Compound	Symmetry	Method	Remark	Bulk-to-shear modulus ratio	Longitudinal acoustic velocity [km/s]	Transverse sound velocity [km/s]	Average speed of sound [km/s]	T_Debye [K]	Theoretical minimum κL [W/mK]
orthorhombic perovskite MnNaF3	-	r²SCAN+U	-	2.33	5.44	2.84	3.18	407	1.1
Al16Os7Hf6	Fm-3m, cubic	r²SCAN	metallic, and in good metals electrons carry most of the heat	2.30	5.21	2.74	3.06	362	0.94
CaZrO3	R-3	r²SCAN	-	2.19	7.13	3.80	4.24	528	1.4
HgTl2SiSe4	I-42m, tetragonal	r²SCAN+rVV10	-	2.51	2.61	1.33	1.49	149	0.33
Ba2TmCu3O7	Pmmm	r²SCAN	metallic, and in good metals electrons carry most of the heat	1.93	5.43	3.01	3.35	424	1.1
Bi4Cd3Ba2	Cmce, orthorhombic	r²SCAN+rVV10	metallic, and in good metals electrons carry most of the heat	2.15	2.81	1.51	1.68	159	0.33
HfLa2CaO6	P21/c, monoclinic	r²SCAN	-	2.10	5.84	3.15	3.52	430	1.1
Y6Ge2SiSe3	C2/m, monoclinic	r²SCAN+rVV10	metallic, and in good metals electrons carry most of the heat	1.53	5.07	3.00	3.32	339	0.73